Calculated properties

Calculations on atomic nitrogen adsorbed on the Ru(0001) surface with 2.5 preadsorbed acetylacetonate ligands per nm² (1.59 nm² cell, acac: acetylacetonate) with rev-vdW-DF2 yield a d(N_ads–Ru_surf), shortest of 1.88 angstrom.